Compound	Symmetry	System	Method	Result
Sr3Ta6Si4O26	P-62m, hexagonal	P-for-Si substitution (P(Si)), growth conditions most conducive to defect formation	r²SCAN with HSE06 band edges	E_form (EF at midgap) -1.14 eV
SbOF3	P-1	self-trapped hole	r²SCAN+rVV10	energy gain upon self-trapping 1.46 eV; energy level above the valence band maximum 3.18 eV; lattice deformation energy 1.72 eV; barrier height for site-to-site hopping 0.61 eV